Calculated properties

r²SCAN run on Pt2MgCaSi2 (P-3m1) finished: spectral position of the reflectivity minimum = 410 nm, reflectivity at the bottom of the spectral dip = 36 %
r²SCAN+rVV10 run on Mg2InBi (P4/mmm) finished: spectral position of the reflectivity minimum = 650 nm, reflectivity at the bottom of the spectral dip = 62 %
r²SCAN run on AlFe4Ti5 (P4/mmm) finished: spectral position of the reflectivity minimum = 440 nm, reflectivity at the bottom of the spectral dip = 48 %
r²SCAN+rVV10 run on Bi2ScCa (R-3m) finished: spectral position of the reflectivity minimum = 490 nm, reflectivity at the bottom of the spectral dip = 30 %
r²SCAN+rVV10 run on Y8Ge3BiTe4 (R-3m) finished: spectral position of the reflectivity minimum = 420 nm, reflectivity at the bottom of the spectral dip = 32 %
r²SCAN run on LiNi2P2 (I4/mmm) finished: spectral position of the reflectivity minimum = 410 nm, reflectivity at the bottom of the spectral dip = 25 %
r²SCAN+rVV10 run on SnCu2AgTe4 (I-42m) finished: spectral position of the reflectivity minimum = 580 nm, reflectivity at the bottom of the spectral dip = 23 %
r²SCAN run on ScCu4In (F-43m) finished: spectral position of the reflectivity minimum = 410 nm, reflectivity at the bottom of the spectral dip = 51 %